Simulation summary

clean copper (111) surface, H2O adsorbed on a full inhibitor layer of pivalic acid (bound by tBuCOOH → C5H9O2* + ½ H2; 3.4 per nm²), A = 1.48 nm², P = 10 Pa by transition-state theory on r²SCAN+rVV10 (remark: this method missed its lab check on layers' densities and losses) -> log10 of the equilibrium fractional coverage by the intact molecule at 250 °C, ignoring reactions -1.6
Pca2₁ ZrO₂ with 18.8% Ti on the cation sites, zero stress, single Zr₂₆Ti₆O₆₄ SQS cell, homogeneous polarization switching with polar and spacer layers interchanged by GGA-PBEsol (remark: not checked against measurements) -> ΔE(reversed − initial), same dopant site occupancy -8.6 meV per formula unit, P_s along c (ΔP/2) 47.7 μC/cm2
alpha-quartz SiO2 (P3221), interstitial H next to interstitial O, net spin 1 μB at charge 0 and 0 μB at charge -1, in a metastable form at charge -1 by DD-r²SCAN -> (0/-1) charge transition level above the VBM 4.82 eV, (0/-1) charge transition level below the CBM 5.76 eV
amorphous InGaZnO_x (In/Ga/Zn molar ratio 3/1/1), O atom (bonded to 1 In and 2 Zn at 1.91 to 2.10 Å), melt-quench model no. 3, without defects by HSE06 on r²SCAN geometries (remark: such values missed their lab check; a learned potential made the glass) -> NQCC C_Q for ¹⁷O 5.08 MHz
ZB GaAs, complex formed by tin replacing gallium and the hydrogen interstitial, charge 0, C3v symmetry, atom: the defect's H, with 1 Sn as neighbours by r2SCAN meta-GGA -> largest eigenvalue of the on-site force-constant matrix (all other atoms held fixed) 7.77 eV/Å², on-site IFC (intermediate axis, other atoms fixed) 1.95 eV/Å², smallest eigenvalue of the on-site force-constant matrix with all other atoms held fixed 1.95 eV/Å², ΔZPE (H − D, harmonic approximation) 52 meV
first intermediate in the aqueous cleavage of the Si-N bond of Si(NH2)3-NH2 (a cluster model of silicon nitride) by F⁻, 3 further explicit waters, etchant at 1 mol/L, associative path; at this point: adduct by B3LYP-D4/C-PCM -> Si–N_LG distance (LG: leaving group) 1.852 Å, internuclear separation R(Si–F) of the new bond 1.795 Å, entering group–reaction centre–leaving group bond angle 176 degrees
the reaction HCN* → CH* + N* on Mo/N-terminated β-Mo2N(001) by rev-vdW-DF2 (remark: this method missed its lab check) -> E_a from the adsorbed reactant 1.76 eV, transition-state level on the energy profile, with the gas-phase reactant as zero -0.63 eV
B2 OsSi, (111) surface orientation, in-plane transport direction orthogonal to [10-1], no grain boundaries, purely diffuse surface scattering by r²SCAN + a Boltzmann size-effect model (remark: not checked against measurements; its bulk resistivity comes from a calculation that missed its lab check) -> line resistivity at 295 K (5 nm CD, aspect ratio 1) 39.1 micro-ohm cm, line resistivity at 295 K (10 nm CD, aspect ratio 1) 22.2 micro-ohm cm, line resistivity at 295 K (20 nm CD, aspect ratio 1) 13.5 micro-ohm cm
the gas-phase dissociative electron attachment e⁻ + NbO(OMe)2 → Nb(OMe)2 + O⁻ by CCSD(T)//ωB97X-D3(BJ) (remark: not checked against measurements; some of this molecule's thresholds have a large triples correction) -> thermodynamic threshold (T = 0 K) 5.91 eV
elementary step CHCCHCHC* + * → CCHCHC* + CH* on Ir(111) by optB88-vdW//rev-vdW-DF2 (remark: not checked against measurements) -> ΔE_rxn (species adsorbed separately) -0.28 eV
amorphous InGaZnO_x (In/Ga/Zn molar ratio 2/1/1), O atom (bonded to 2 In and 2 Zn; 2.48 Å from the defect) at interstitial H (charge -1; as H on metal; nearest metals Zn at 1.7 Å, In at 1.9 Å, In at 2.6 Å, Zn at 2.7 Å and In at 3.0 Å) by r2SCAN meta-GGA (remark: such values missed their lab check; a learned potential made the glass; usually not the lowest form at this charge) -> NQCC C_Q for ¹⁷O 2.35 MHz, quadrupole asymmetry parameter η 0.69
amorphous Al2O3 with 7.2 OH per nm², butyl(dimethylamino)dimethylsilane adsorbed, 2.22 nm² cell by transition-state theory on optB88-vdW//r²SCAN+rVV10 (remark: not checked against measurements; one patch of a glass that a learned potential made; the slab has a lower form) -> activation energy for molecular desorption from the Arrhenius equation at 250 °C 1.43 eV, base-10 logarithm of the rate constant for desorption of the intact molecule in s⁻¹ at 150 °C 3.9, base-10 logarithm of the rate constant for desorption of the intact molecule in s⁻¹ at 250 °C 7.2, base-10 logarithm of the rate constant for desorption of the intact molecule in s⁻¹ at 350 °C 9.4, base-10 logarithm of the rate constant for desorption of the intact molecule in s⁻¹ at 450 °C 11.0
amorphous InGaZnO₄, Zn atom (bonded to 4 O; 3.34 Å from the defect) at an O vacancy holding one H (charge +1; as H on metal; the missing O was bonded to 2 In, 1 Ga and 1 Zn; nearest metals Ga at 2.0 Å, In at 2.3 Å, Zn at 2.3 Å, In at 2.4 Å and Zn at 3.3 Å) by r2SCAN meta-GGA (remark: such values missed their lab check; a learned potential made the glass) -> QCC C_Q for Zn-67 -23.7 MHz, quadrupole asymmetry parameter η 0.74
gaseous MoCp2(NH2), name: amidobis(cyclopentadienyl)molybdenum by ωB97M-V//ωB97X-D3(BJ) -> Mo 4d character of the excess-electron orbital in the relaxed anion 79 %, C 2p character of the excess-electron orbital in the relaxed anion 13 %, Mo 5s character of the excess-electron orbital in the relaxed anion 4 %, r.m.s. radius of the attached electron's orbital in the geometry-optimised anion 1.6 Å
pristine C54 TiSi₂(001), surface Ti atom (bonded to 8 Si, and to O of the adsorbate; level with the adsorbate-free surface's top heavy atom) beside intact adsorbed MeOH, surface coverage 0.64 nm⁻² by RPBE ΔSCF on r²SCAN+rVV10 geometries (remark: its lab check passed, but had no case like this; the thin slab distorts; the surface is metastable, as it has a lower form; its calibration, in a metal, may not carry over) -> Ti 2p3/2 binding energy (referenced to the Fermi level, calibrated to one measured line) 454.01 eV
Sn⁺ production from gas-phase SnH⁺ by loss of atomic hydrogen by ωB97M-V//ωB97X-D3(BJ) (remark: not checked against measurements) -> D(0 K) 2.32 eV
hcp Pb (P6₃/mmc) by PBEsol + Boltzmann transport (remark: the phonons aren't converged; the lattice has imaginary phonons at 295 K in one or more functionals; the mean free path is too short for Boltzmann transport to be reliable) -> phonon-limited electrical resistivity along a at 373 K 19.5 micro-ohm cm, ρ_ph along the c axis at 373 K 16.7 micro-ohm cm, orientationally averaged phonon-limited resistivity at 373 K 18.4 micro-ohm cm
a-InGaO (In:Ga = 3:1), O atom (neighbours Ga at 1.89 Å (which has 5 O), In at 2.16 Å (5 O), In at 2.22 Å (6 O), In at 2.25 Å (5 O); 3.89 Å from the defect) at an O vacancy (charge +2; the missing O was bonded to 1 In and 2 Ga; nearest metals Ga at 2.1 Å, In at 2.3 Å, Ga at 2.8 Å, In at 3.4 Å and Ga at 3.4 Å), broadening = 1 eV, energy calibrated to expt. ZnO peak by LAK with a full core hole on r²SCAN geometries (remark: such values missed their lab check; a learned potential made the glass; includes a lasting rearrangement of the glass) -> X-ray absorption onset E_onset at the O K edge (0.25 Mb criterion) 531.80 eV, O K-edge XAS intensity-weighted average energy (IWAE, 528–548 eV) 538.53 eV, E_peak (O K-edge XAS, peak 1 of 3) 534.9 eV, position of the 2nd of 3 oxygen K-edge absorption peaks 536.9 eV, position of the 3rd of 3 oxygen K-edge X-ray absorption peaks 538.8 eV
(01-12) surface of InF₃, reaction In(Me2amd)* + 2 F* → In vacancy + InF2(Me2amd)(g) (Me2amd = N,N'-dimethylacetamidinate) at a top In atom (originally bonded to 6 F), periodic surface cell, 1.17 nm² in area by RPBE//r²SCAN+rVV10 (remark: not checked against measurements) -> etch product desorption energy 2.71 eV
one Mg atom on unsupported monolayer h-BN with a four-atom pore (one B and its three neighbours missing) by RPBE on r²SCAN+rVV10 geometries (remark: not checked against measurements; assumes that the spin changes freely) -> energy barrier for passing through the monolayer from the landing site 1.05 eV
amorphous MoO₃ surface bearing 4.1 OH groups per square nanometer, a model of the native oxide on Mo metal, HfCl4 adsorbed on a full inhibitor layer of butanethiol (bound by BuSH + OH* → C4H9S* + H2O; 4.1 per nm²), 1.46 nm² of surface per supercell by transition-state theory on r²SCAN+rVV10 (remark: not checked against measurements; one patch of a glass that a learned potential made; with estimated vibrations) -> activation energy for molecular desorption from the Arrhenius equation at 250 °C 0.55 eV, log10 A (s⁻¹), molecular desorption, 250 °C 17.8, base-10 logarithm of the rate constant for desorption of the intact molecule in s⁻¹ at 150 °C 11.2, base-10 logarithm of the rate constant for desorption of the intact molecule in s⁻¹ at 250 °C 12.5
aqueous cleavage of the Si-O bond of Si((CH2)3NH2)(OH)2-OSiH3 (a cluster model of a low-k film or a silane's monolayer) by HF, 1 M etchant, 3 more waters treated explicitly, associative channel by ωB97M-V/C-PCM//B3LYP-D4 (remark: this method missed its lab check; the change with temperature is unreliable) -> log10 of the per-bond transition state theory rate in s⁻¹ at 80 °C in 1 M etchant 4.9
wurtzite GaN, boron interstitial, net charge +3 e by GGA-PBEsol (remark: from a small supercell, whose images affect the defect strongly; rough, as an atom is too loosely held to be harmonic; the force constants are rough) -> spring constant along the B–N axis for each of the 3 nearest N atoms 12.4 eV/Å², spring constant along the B–Ga axis for each of the 3 nearest Ga atoms 7.1 eV/Å²
hafnon (HfSiO₄), complex formed by boron replacing silicon and the hydrogen interstitial, charge 0, C1 symmetry, local vibrational mode: the highest of 4, mainly a stretch of O-H by r2SCAN meta-GGA -> harmonic frequency shift on replacing the defect's hydrogen with deuterium -993.1 cm⁻¹, harmonic H/D frequency ratio with the defect's H replaced by D 1.374, Δω_harm (¹⁶O → ¹⁸O at an O site 0.97 Å from the defect H) -11.7 cm⁻¹